Computed values

| Compound | Case | Functional | Remark | Quadrupole coupling eQVzz/h of ⁷⁵As [MHz] | Field-gradient asymmetry η | Net spin on the atom (in its Voronoi cell) [electrons] | Net s spin on the atom (in its PAW sphere) [electrons] | Net p spin on the atom (in its PAW sphere) [electrons] | Net d spin on the atom (in its PAW sphere) [electrons] |
|---|---|---|---|---|---|---|---|---|---|
| ZB GaAs | O–Si complex (O(As)–Si(Ga)), charge -1, spin 1/2, about Cs symmetry, nucleus: As with 4 Ga at 2.43 to 2.55 Å, 2.55 Å from the atom with the most spin, mean of 2 alike | HSE06 | this charge is never the stable one | -31.0 | 0.29 | 0.031 | 0.004 | 0.011 | 0.001 |